First-principles data

Crystal, System, Method, Remark, Result
"Si-substituted α-Ga₂O₃ (R-3c) ([Si] = 2.6×10²¹ cm⁻³, 6.25% of Ga sites)", "periodic array of neutral dopants, at the undoped r2SCAN lattice, no spin-orbit coupling", LAK on r2SCAN geometries, the same calculation in HSE06 missed its lab check, Fermi level above the valence band edge 5.452 eV; optical effective mass of the electrons 0.547 m_e; unscreened plasma energy 2.56 eV
"hydroxylated monoclinic HfO2(-111), with 2.3 terminal OH and 2.3 bridging OH per nm²", "band of the bend of OH bonded to two Hf (the lower in wavenumber of 2 such; 2 modes per cell) at the reacting site after the step O-H* + MoOCl4 → O-MoOCl3* + HCl, 1.3 nm² cell", PBEsol, "not checked against measurements; other bonds also changed, which the equation doesn't show; the product may have lower forms; less sure, as it couples to atoms that were held", "infrared intensity (per cell, field normal to the surface) 13 km/mol"
amorphous oxide of Ga and Zn in the atomic ratio 5:1, "Zn atom (bonded to 5 O; 3.13 Å from the defect) at interstitial H (charge +1; as a hydroxyl; nearest metals Ga at 2.4 Å, Ga at 2.4 Å, Ga at 2.6 Å, Zn at 2.7 Å and Zn at 3.1 Å)", r2SCAN, "not checked against measurements; a learned potential made the glass; without the cell's charged background, about 0.2 eV higher per unit of positive charge; with the core hole its sign may differ", initial-state Zn 1s binding-energy shift (relative to its element's mean in the defect-free film) 0.18 eV; initial-state Zn 1s binding-energy shift (relative to the same atom without the defect) 0.28 eV
"O-covered Ir(111) (0.25 ML, fcc sites, 2×2)", "N atom (bonded to H, and to 3 Ir of the surface) of intact adsorbed NH, coverage 0.98 per nm²", r2SCAN ΔSCF on r2SCAN+rVV10 geometries, -, "core-level N 1s binding energy (from the Fermi level, calibrated to one measured line) 398.02 eV"
beta-silicon nitride, "Fe_Si defect, in its lowest form at each charge", HSE06, the supercell may bias an open shell's anisotropy; not checked against measurements, "change in formation energy at a hydrostatic volume change of -1.5% (charge -1, Fermi level at the valence band top) 188 meV; change in formation energy at a hydrostatic volume change of +1.5% (charge -1, Fermi level at the valence band top) -186 meV; change in formation energy at -2% biaxial strain in the (001) plane (charge -1, Fermi level at the valence band top) 313 meV; change in formation energy at +2% biaxial strain in the (001) plane (charge -1, Fermi level at the valence band top) -352 meV; change in formation energy at -1% strain under uniaxial stress along [100] in the most favourable orientation (charge -1, Fermi level at the valence band top) 15 meV; change in formation energy at +1% strain under uniaxial stress along [100] in the most favourable orientation (charge -1, Fermi level at the valence band top) -74 meV"
amorphous oxide of In and Ga in the atomic ratio 1:5, "Ga atom (bonded to 4 O at 1.81 to 1.88 Å) (the higher in coupling of 2 such), defect-free, quenched sample 6", r2SCAN with semicore states, such values missed their lab check; a learned potential made the glass, quadrupole coupling C_Q of ⁷¹Ga 24.6 MHz
amorphous In-Ga-Zn oxide (In:Ga:Zn = 5:1:6), "Ga atom (bonded to 4 O; 2.58 Å from the defect) at interstitial H (charge +1; as a hydroxyl; nearest metals Zn at 2.4 Å, Ga at 2.6 Å, Zn at 2.6 Å, Zn at 2.7 Å and In at 2.8 Å)", HSE06 on r2SCAN geometries, "such values missed their lab check; a learned potential made the glass; the sign means little, as η is near 1", quadrupole coupling C_Q of ⁷¹Ga -10.2 MHz
amorphous oxide of In and Ga in the atomic ratio 2:1, "In atom (bonded to 5 O; 3.53 Å from the defect) at an O vacancy (charge +2; the missing O was bonded to 1 In and 2 Ga; nearest metals Ga at 2.1 Å, Ga at 2.2 Å, In at 2.3 Å, Ga at 3.2 Å and In at 3.5 Å)", LAK on r2SCAN geometries, "such values missed their lab check, which had only other elements; a learned potential made the glass", quadrupole coupling C_Q of ¹¹⁵In 300 MHz
amorphous Ga-Zn oxide (Ga:Zn = 2:1), "Ga atom (bonded to 4 O at 1.80 to 1.90 Å), defect-free, quenched sample 7", LAK on r2SCAN geometries, such values missed their lab check; a learned potential made the glass, quadrupole coupling C_Q of ⁷¹Ga -13.1 MHz
c-silicon, "S_Si defect, charge +1, spin 1/2, about Td symmetry, nucleus: Si with 4 Si at 2.35 to 2.36 Å, 4.5 Å from the atom with the most spin, mean of 6 alike", r2SCAN on HSE06 geometries, -, net spin on the atom (in its Voronoi cell) 0.000 electrons
gas-phase proton-transfer reaction TaI₅ + PH₃ → Ta(PH₂)I₄ + HI, -, transition-state theory with Eckart tunneling on ωB97M-V//ωB97X-D3(BJ), this method missed its lab check on rates, "log10 of the reaction probability per collision (100 °C, high-pressure limit) -14.5; log10 of the reaction probability per collision (200 °C, high-pressure limit) -12.3; log10 of the reaction probability per collision (300 °C, high-pressure limit) -10.9; log10 of the reaction probability per collision (400 °C, high-pressure limit) -9.8"
clean (2 × 1) Ge(001) surface, "band of the scissor of AsH2 bonded to Ge (one mode per cell) at the reacting site after the step AsH3(g) → AsH2* + H* (at the two atoms of one dimer (bare Ge and bare Ge)), 2.6 nm² cell", PBEsol, the product may have lower forms, harmonic wavenumber 930 cm-1
"vacancy-compensated HfO₂:La (space group Pca21, 12.5 at.% La on a cation basis, 3.12% of O sites empty, dopants filling neighboring cation planes ⊥ c in turn)", "stress-free, Hf28La4O62 cell", LDA, not checked against measurements; the polar phase is strongly distorted, calculated band gap (counting any defect levels) 3.71 eV
the aqueous reaction SiF3(NHCH3) + HF → CH3(NH2) + SiF4, "undissociated molecules at 1 mol/L in pure water, no explicit solvent", ωB97M-V/SMD//B3LYP-D4, checked against only a few measurements; the continuum hydrates HF too weakly, Gibbs energy of reaction at 25 °C -50.2 kJ/mol; electronic energy of reaction -49.6 kJ/mol
gas-phase dissociative ionization e⁻ + Ga(NMe2)2 → Ga(NMe2) + NMe2⁺ (rearranged) + 2 e⁻, -, PBE0-D3(BJ)//ωB97X-D3(BJ), not checked against measurements, thermochemical threshold energy at 0 K 6.89 eV
monoclinic (P21/c) HfO2 with Sc on 12.5% of the cation sites and compensating vacancies on 3.12% of the O sites, "clamped to the polar phase's (001) plane at 0% biaxial strain, in its own lowest orientation, one quasi-random Hf28Sc4O62 cell", r2SCAN+rVV10, not checked against measurements, energy relative to the polar Pca21 film -33.6 meV per formula unit
an extra W atom in organosilicate glass (SiCOH) with one methyl group to each Si, "charge +1, mean over cells", r2SCAN, the glass is a bond-switching model, Bader charge of W (at the start of migration) 1.75 e; net spin moment (at the start of migration) 1 μB; distance from W to its nearest atom (at the start of migration) 1.68 Å; strain energy of the glass (at the start of migration) 9.36 eV
half-monolayer (2×1) phase of O in triply coordinated sites on Mo(110), "Ru atom (bonded to 7 C) of intact adsorbed tricarbonyl(1,3-cyclohexadiene)ruthenium, coverage 0.89 per nm²", r2SCAN ΔSCF on r2SCAN+rVV10 geometries, not checked against measurements; a bond of the surface opens; less sure for a transition metal in a compound, "initial-state part of the Ru 3d5/2 shift (relative to Ru bonded to 7 C in gaseous Ru(chd)(CO)3, after adding the adsorbate-free surface's work function) 0.81 eV"
tetragonal KNbO₃(001) thin film (space group P4mm) with gold (001) top and bottom electrodes shorted together, "16 cation planes thick, ending in NbO2 below and KO above, fcc Au strained to fit the film, abrupt single-domain model, polarized toward the top interface, reached by spontaneous reversal from the opposite polarity, at the interface that the polarization points away from", r2SCAN+rVV10, not checked against measurements, areal density of contacts from the film's Nb to the electrode's Au 6.3 per nm²; shortest length of contacts from the film's Nb to the electrode's Au 3.01 Å; mean length of contacts from the film's Nb to the electrode's Au 3.01 Å
amorphous oxide of In and Zn in the atomic ratio 2:1, "O atom (neighbours In at 2.12 Å (which has 6 O), In at 2.12 Å (3 O), In at 2.13 Å (5 O), In at 2.42 Å (6 O); 2.65 Å from the defect) at an O vacancy holding two H (charge 0; as two H on metals; the missing O was bonded to 4 In; nearest metals In at 1.7 Å, In at 2.4 Å, In at 2.4 Å, In at 2.8 Å and Zn at 3.7 Å)", r2SCAN ΔSCF, not checked against measurements; a learned potential made the glass; includes a lasting rearrangement of the glass, core-level O 1s binding-energy shift (relative to its element's mean in the defect-free film) 0.14 eV
Si dangling bond (backed by three Si) with added OH near the interface of SiO2 on Si0.75Ge0.25(001) strained to Si, 0.8 Å into the Si0.75Ge0.25 from interface 2, HSE06, "one site in one model; the site was built around H, so may be tight; a lower structure may be missing; its depth differs with its charge; not checked against measurements", binding energy (positive if bound) relative to a free OH radical (charge 0 before and after) 4.43 eV; binding energy (positive if bound) relative to a free OH radical (Fermi level at the VBM of Si0.75Ge0.25) 4.43 eV; binding energy (positive if bound) relative to a free OH radical (Fermi level at mid-gap of Si0.75Ge0.25) 4.43 eV; binding energy (positive if bound) relative to a free OH radical (Fermi level at the CBM of Si0.75Ge0.25) 4.19 eV
glassy WO₃, "reaction W-O + H2O → W-OH + H-O of one molecule with one W-O bond, at one 1.69 Å bond picked as typical, with the attacked W bonded to 5 O, and the leaving O to 1 W", rev-vdW-DF2 on r2SCAN+rVV10 geometries, "barely checked against measurements; a learned potential made the glass; its cells are open ones, with large voids; probably about 0.2 eV too low, to judge by coupled cluster on molecules; the search is unsure in glasses with a metal; the attacked bond doesn't fully break", transition-state energy (relative to the free gas and the empty glass) 0.38 eV; activation barrier (from the molecule's lowest state beside the bond) 0.93 eV
bare TiN(100), "C atom (in CH3In; bonded to 3 H and In) of the adsorbed product of the step InMe2* → InMe* + Me* (earlier: InMe3 dissociates at its bond to Me), coverage 0.86 per nm²", RPBE ΔSCF on r2SCAN+rVV10 geometries, not checked against measurements; the program warned about the relaxation's electronic state; the product may have lower forms, "core-level C 1s binding-energy shift (relative to C bonded to 3 H and In in gaseous InMe3, after adding the adsorbate-free surface's work function) -2.79 eV"
gaseous AlMe2(NH2), name: amidodimethylaluminium, binary-encounter-Bethe (BEB) theory on G0W0 levels//ωB97X-D3(BJ), not checked against measurements, electron energy at the peak of the ionization cross section 68 eV